According to r²SCAN, Gd3AsO7 in C2221 has a magnetic moment per atom of 1.91 μ_B/atom.
According to r2SCAN+SOC, RbK2P in P4/mmm (P4/mmm order with 67% unlike pairs) has a theoretical E_gap of 0.00 eV.
According to GGA-PBEsol, V2Cu in Fmmm has a S-wave velocity of the polycrystalline material of 2.795 km s⁻¹ and a Debye characteristic temperature from elastic data of 404.9 K.
According to DD-r2SCANH, SrHOCl in P63mc has a theoretical E_gap of 8.43 eV.
At the GGA-PBEsol level, YMgAl4 in F-43m (on the lattice of CaMgAl4) shows a density of states N(E) averaged over approximately E_F ± 0.2 eV of 0.707 states/eV per atom.
At the LDA level, NiIrCu6 in P4/mmm (-1% biaxial strain in the (001) plane) shows a density of states N(E) averaged over approximately E_F ± 0.2 eV of 0.744 states/eV per atom.
According to HSE, ZrGeO4 in I41/amd has a theoretical E_gap of 6.24 eV.
According to GGA-PBEsol, Zn2AuGaSe4 in Amm2 has a volume of 23.8 Å³/atom.
At the mBEEF level, Al2ZnSnN4 in Pm shows a CBM effective mass of 0.19 m_e.
In the lab, unstrained ZnTiO3 (R-3) shows a band gap of 3.06 eV. According to GGA-PBEsol, ilmenite-type ZnTiO3 in R-3 (+1% uniaxial strain along [0001]) has a theoretical minimum vertical band gap of 3.042 eV.
According to PBEsol+DMFT, L12 CrPd3 in Pm-3m (+1.6% biaxial strain in the (001) plane, other dimensions held) has a largest paramagnetic-state d-shell local moment at long times of 4.366 Bohr magnetons and a maximum equal-time d-shell moment of 4.449 Bohr magnetons.
At the AM05 level, Ni2W2Si3Ge in P4mm shows a formation energy per atom of -0.13 eV atom⁻¹.